We ran transition-state theory on rev-vdW-DF2//r2SCAN+rVV10 on the reaction N-[C2H6ClSi]* + Ru(EtCp)2 → N-Ru(EtCp)* + [C2H6ClSi]EtCp (Ru(EtCp)2 = bis(ethylcyclopentadienyl)ruthenium) at a full inhibitor layer of dichlorodimethylsilane (bound by SiMe2Cl2 + H* → SiC2H6Cl* + HCl; 2.6 per nm²) on amorphous Si3N4 with 4.3 NH2 and 4.3 NH per nm² (1.16 nm² cell, gas at 10 Pa) (remark: not checked against measurements; from a constrained structure, not a true saddle; its edge-sharing tetrahedra may be unusually reactive; one patch of a glass that a learned potential made; the final products' energy is unknown; the slab has a lower form; with estimated vibrations) and found that its log10 of the net rate per site in s⁻¹ at 150 °C, ignoring competing reactions is -66.2, its log10 of the net rate per site in s⁻¹ at 250 °C, ignoring competing reactions is -53.8 and its log10 of the net rate per site in s⁻¹ at 350 °C, ignoring competing reactions is -45.4.
When the reaction O-H* + Ru(EtCp)2 → O-Ru(EtCp)* + EtCpH (Ru(EtCp)2 = bis(ethylcyclopentadienyl)ruthenium) at a full inhibitor layer of acetic acid (bound by AcOH + OH* → C2H3O2* + H2O; 0.7 per nm²) on methylated a-SiO$_{2}$ (SiOCH model) with 2.8 Si-CH$_{3}$ and 1.4 OH per nm² (supercell area 1.45 nm², p$_{gas}$ = 10 Pa) is calculated with transition-state theory on rev-vdW-DF2//r2SCAN+rVV10 (remark: not checked against measurements; one patch of a glass that a learned potential made; the slab may have a lower form; with estimated vibrations), the log10 of the net rate per site in s⁻¹ at 150 °C, ignoring competing reactions is -24.9, the log10 of the net rate per site in s⁻¹ at 250 °C, ignoring competing reactions is -19.4 and the log10 of the net rate per site in s⁻¹ at 350 °C, ignoring competing reactions is -15.6.
When the reaction [C2H5S]* + Ru(EtCp)2 → EtCp* + [C2H5S]Ru(EtCp) (Ru(EtCp)2 = bis(ethylcyclopentadienyl)ruthenium) at a full inhibitor layer of ethanethiol (bound by EtSH → C2H5S* + ½ H2; 6.3 per nm²), less one molecule per cell, on clean Ru(0001) surface (supercell area 1.57 nm², p$_{gas}$ = 10 Pa) is calculated with transition-state theory on optB88-vdW//r2SCAN+rVV10 (remark: not checked against measurements; from a constrained structure, not a true saddle; the final products' energy is unknown; with estimated vibrations), the log10 of the net rate per site in s⁻¹ at 150 °C, ignoring competing reactions is -51.4, the log10 of the net rate per site in s⁻¹ at 250 °C, ignoring competing reactions is -41.9 and the log10 of the net rate per site in s⁻¹ at 350 °C, ignoring competing reactions is -35.4.
When the reaction [C4H10O3Si]H* + HfCl4 → [C4H10O3Si]HfCl3* + HCl at a full inhibitor layer of butyltrihydroxysilane (bound by Si(nBu)(OH)3 → SiC4H11O3* + ½ H2; 5.4 per nm²), less one molecule per cell, on bare W(110) (1.48 nm² cell, gas at 10 Pa) is calculated with transition-state theory on rev-vdW-DF2//r2SCAN+rVV10 (remark: not checked against measurements; from a constrained structure, not a true saddle; the reference layer relaxed to a lower form; the separated products may be too high; with estimated vibrations), the log10 of the net rate per site in s⁻¹ at 150 °C, ignoring competing reactions is -6.0, the log10 of the net rate per site in s⁻¹ at 250 °C, ignoring competing reactions is -5.1 and the log10 of the net rate per site in s⁻¹ at 350 °C, ignoring competing reactions is -4.5.